Simulation summary

compound & space group & case & functional & result & lab value \\
\hline
LiTiRhPb & F-43m & - & DFT-HSE06 & computed minimum direct energy gap 1.998 eV & - \\
Ba$_{2}$CdIn$_{2}$O$_{6}$ & C2/m & - & DFT-HSE06 & computed minimum direct energy gap 2.531 eV & - \\
zinc telluride (ZnTe) & P6$_{4}$22 & -1.6% strain applied along the [1$\bar{1}$00] axis & DFT-PBEsol & computed minimum direct energy gap 0.585 eV & unstrained ZnTe (cubic, F-43m): band gap 2.25 eV (300 K) \\
hexagonal cadmium selenide & - & -1.5% strain applied along the [11$\bar{2}$0] axis & DFT-PBEsol & computed minimum direct energy gap 0.490 eV & unstrained CdSe (hexagonal, P63mc): band gap 1.8 eV \\
MgCN2 & R-3m & +2.25% shear strain between [11-20] and [1-100] & GW (G₀W₀@r2SCAN) & computed minimum direct energy gap 6.837 eV & - \\
GeSi$_{2}$ & P$\bar{3}$m1 & under 0.5 GPa pressure & GLLB-SC & computed minimum direct energy gap 1.742 eV & - \\
cesium alanate (CsAlH$_{4}$) & F$\bar{4}$3m & - & SCAN0 & computed minimum direct energy gap 6.611 eV & - \\
LuSc3S4F4 & I4mm & +2.25% biaxial strain in the (110) plane & DFT (LDA) & computed minimum direct energy gap 0.385 eV & - \\
La$_{4}$N$_{2}$Te$_{3}$ & C2/c & - & r2SCAN+SOC & computed minimum direct energy gap 1.467 eV & - \\
CsCuCdS2 & Cmme & on the lattice of CsCuCdSe2 & PBE0 & computed minimum direct energy gap 3.836 eV & - \\
Ba$_{3}$B$_{2}$Ti$_{3}$O$_{12}$ & P$\bar{6}$2m & (0001)-plane biaxial strain: +1.6% & optB86b-vdW & computed minimum direct energy gap 2.525 eV & - \\
Cu$_{3}$VSe$_{3}$Te & R3m & at the lattice parameters of Cu$_{3}$NbSe$_{3}$Te & DFT-HSE06 & computed minimum direct energy gap 1.886 eV & - \\
InGaAsP & P$\bar{4}$m2 & +1.5% strain applied along the [001] axis & DFT-HSE06 & computed minimum direct energy gap 1.099 eV; strain energy per atom 1.304 meV/atom; σ (uniaxial, tension positive) 1.166 GPa & - \\
Al2S3 & C2/m & - & RS-DDH & computed minimum direct energy gap 2.991 eV & Al2S3 (α, P61): band gap 4.1 eV (300 K) \\
BeZnGe2Sb3P & P1 & on the lattice of BeZnSi2Sb3P & HISS & computed minimum direct energy gap 1.199 eV & - \\
CuYGeS$_{4}$ & I$\bar{4}$ & - & TASK & computed minimum direct energy gap 1.689 eV & - \\
Ru$_{2}$Ge$_{3}$ & P$\bar{4}$c2 & under 12 GPa pressure & DFT-HSE06 & computed minimum direct energy gap 0.715 eV & Ru2Ge3 (tetragonal (high-temperature), P-4c2) at ambient pressure: band gap 0.34 eV (high-temperature phase, from resistivity, resistivity vs temperature) \\
BaCaHf$_{2}$O$_{6}$ & Imm2 & - & DD-PBE0 & computed minimum direct energy gap 6.303 eV & - \\
MgPb$_{3}$SnS$_{5}$ & R3m & -2.4% strain applied along the [0001] axis & rVV10 & computed minimum direct energy gap 0.249 eV & - \\
yttrium pyrogermanate (Y$_{2}$Ge$_{2}$O$_{7}$) & C2/m & - & DFT-PBEsol & computed minimum direct energy gap 4.029 eV & - \\
potassium hydrogen sulfide (KHS) & P2$_{1}$/m & (001)-plane biaxial strain: +2.4% & DFT-HSE06 & computed minimum direct energy gap 4.270 eV & - \\
TlAlS$_{2}$ & C2/c & - & DD-RSH-CAM & computed minimum direct energy gap 2.910 eV & - \\
In$_{5}$GaSb$_{5}$As & P3m1 & - & revM06 & computed minimum direct energy gap 1.363 eV & - \\
CdZn2S3 & I-4m2 & +3% biaxial strain in the (001) plane, other dimensions held & DFT-HSE06 & computed minimum direct energy gap 2.591 eV & - \\